First-principles data

Task: estimate the r2SCAN+rVV10 result for an m-HfO2 (001) slab in vacuum (P21/c, 8 cation layers) (bare slab, in-plane cell relaxed, areas from the unrelaxed cell) (remark: not checked against measurements; the k-mesh can miss a band edge).
Answer: mean electron affinity χ of the two faces, referenced to the bulk conduction band minimum 3.38 eV